DFT results

Formula & Space group & System & Functional & Remark & Surface energy [J/m²] \\
\hline
Sc2InN & Cmcm & (001) surface, 6.7 Å film & HSE12 & doubtful: it includes the strain energy of another functional's geometry & 1.06 \\
Ba₂Bi₂Cd & #36 & (100)-oriented surface, 10.0 Å thick film & r2SCAN meta-GGA & - & 0.62 \\
B₃V & #12 & (001)-oriented surface, 5.5 Å thick film & PET-OMat-S (machine-learned potential) & - & 2.82 \\
Y3CuGa2Al3 & P-62m & (10-10) surface, 17.9 Å film & vdW-DF2 & doubtful: it includes the strain energy of another functional's geometry & 0.94 \\
LaSb₂ & #129 & (100)-oriented surface, 13.6 Å thick film & DFT-LDA & doubtful: it includes the strain energy of another functional's geometry & 0.58 \\
HfNiRhZn & #119 & (100)-oriented surface, 8.1 Å thick film & r2SCAN+rVV10 & - & 2.39 \\
MoNiTi₄ & #123 & (110)-oriented surface, 8.7 Å thick film & EAM (force field) & - & 1.56 \\
Rh4Ni5 & I4/mmm & (100) surface, 7.7 Å film & r2SCAN meta-GGA & - & 2.47 \\